## La4InAl3 (Amm2)
linear response in PBEsol results
λe-ph: 0.29